DFT results

With DFT-HSE06, we obtain for BaMoS4 (I4_1/a, no. 88) (ε_biax = +2.4% in the (001) plane, all other strains zero) a computed band gap of 1.96 eV. With DFT-r2SCAN, we obtain for MgZnSn2P4O16 (C2/m, no. 12) ((001)-plane biaxial strain: +3%) a computed band gap of 3.37 eV. Calculations on a sheet of CrOCl (-0.5% uniaxial strain in its plane, at right angles to a shortest lattice vector) with DFT-r2SCAN yield a computed band gap of 1.52 eV. Calculations on YLuTa2O8 (I-4) with DFT-HSE06 yield a computed band gap of 6.04 eV. Calculations on Nb3Mn8Zn (P3m1, no. 156) with DFT-HSE06 yield a computed band gap of 0.00 eV. With MS-PBEl, we obtain for Zr3Fe2Au (P4/mmm) a computed band gap of 0.00 eV. Calculations on TlAgSe (P4/nmm, no. 129) with r2SCAN+rVV10 yield a computed band gap of 0.51 eV. With DFT-HSE06, we obtain for In2GaBP4 (I-42m, no. 121) a computed band gap of 1.57 eV. Calculations on mercury(I) azide (P2_1/c, no. 14) with HSE06+D3 yield a computed band gap of 3.45 eV. Calculations on Cu5BiO5 (C2/m, no. 12) with DFT-r2SCAN yield a computed band gap of 0.00 eV. Calculations on NaMgBiI6 (P312, no. 149) with DFT-HSE06 yield a computed band gap of 3.40 eV. Calculations on MgLa2SiO6 (R-3, no. 148) ((0001)-plane biaxial strain: -3.6%) with PBEsol0 yield a computed band gap of 5.78 eV.